Computed values

formula	symmetry	method	result
CuSe6Cl2	P-1	PBEsol	largest hopping integral in the frontier d bands 0.043 eV; variation in orbital energy among the frontier d orbitals 0.00 eV; frontier d-band width 0.53 eV; dimensionality of the strong-hopping network 3
RbSrNb2O6	P4/mmm	r²SCAN	largest hopping integral in the frontier d bands 0.443 eV; variation in orbital energy among the frontier d orbitals 0.09 eV; frontier d-band width W 3.76 eV; dimensionality of the strong-hopping network 3